Simulation summary

β-Si3N4, C dopant on a N site (site 1 of 2), 1 of 24 replaced; DFT (PBE); total spin moment per cell: 1 Bohr magnetons; highest spin magnetic moment among all atomic sites: 0.776 Bohr magnetons
CdZn3O4 (space group P3m1), neutral Zn monovacancy (site 1 of 3), cell size N_atoms = 32; revPBE+D3(BJ) (remark: doubtful: the moment doesn't fit the electron count, so bands are partly filled on this k-mesh); total spin moment per cell: 1.863 Bohr magnetons; highest spin magnetic moment among all atomic sites: 0.350 Bohr magnetons
CdZn2O3 (space group R3), N dopant on an O site (site 2 of 4), 4.17% N-doped; HSE03 (remark: doubtful: the k-mesh, or the interpolation on it, may be too coarse); total spin moment per cell: 1 Bohr magnetons; highest spin magnetic moment among all atomic sites: 0.393 Bohr magnetons
Cd6SSe5 (space group Cm), neutral Cd monovacancy (site 2 of 6), cell size N_atoms = 24; r2SCAN+D3(BJ) (remark: doubtful: the moment doesn't fit the electron count, so bands are partly filled on this k-mesh); total spin moment per cell: 1.608 Bohr magnetons; highest spin magnetic moment among all atomic sites: 0.245 Bohr magnetons
MgS (space group P63mc), neutral Mg interstitial, 64-atom cell; r2SCAN+D3(BJ)-ATM; total spin moment per cell: 0.000 Bohr magnetons; highest spin magnetic moment among all atomic sites: 0.000 Bohr magnetons
GeSb2Se2Te2, neutral Ge-on-Sb antisite defect (next to 6 Te) in a sheet, cell size N_atoms = 28; DFT (PBEsol) (remark: doubtful); total spin moment per cell: 0.001 Bohr magnetons; highest spin magnetic moment among all atomic sites: 0.000 Bohr magnetons
WSeTe (space group P6_3mc), vanadium dopant on a W site, (0001)-oriented, in-plane biaxial strain of -1.5%, 1 of 8 sites doped; DFT (PBE) (remark: doubtful: the moment doesn't fit the electron count, so bands are partly filled on this k-mesh); total spin moment per cell: 0.540 Bohr magnetons; highest spin magnetic moment among all atomic sites: 0.342 Bohr magnetons
InGaN2 (space group P3m1), neutral N monovacancy (site 1 of 6), cell size N_atoms = 36; DFT (PBE) (remark: doubtful); total spin moment per cell: 0.124 Bohr magnetons; highest spin magnetic moment among all atomic sites: 0.013 Bohr magnetons
Al4PAs2Sb (space group R3m), neutral Al-on-Sb antisite, 32-atom cell; MS2 (remark: doubtful); total spin moment per cell: 0.218 Bohr magnetons; highest spin magnetic moment among all atomic sites: 0.018 Bohr magnetons
beta-Y2Si2O7 (space group C2/m), neutral Y vacancy, 33-atom cell; r2SCAN+D3(BJ)-ATM; total spin moment per cell: 3 Bohr magnetons; highest spin magnetic moment among all atomic sites: 0.522 Bohr magnetons
Pb2ZrTiO6 (space group Pmm2), N dopant on an O site (next to 2 Ti), 1 of 24 replaced; r2SCAN meta-GGA; total spin moment per cell: 1 Bohr magnetons; highest spin magnetic moment among all atomic sites: 0.587 Bohr magnetons
Sc2PbSnO6 (space group R3), Mn substituting for Sc (site 1 of 2), 1 in 6; r2SCAN meta-GGA; total spin moment per cell: 4 Bohr magnetons; highest spin magnetic moment among all atomic sites: 3.726 Bohr magnetons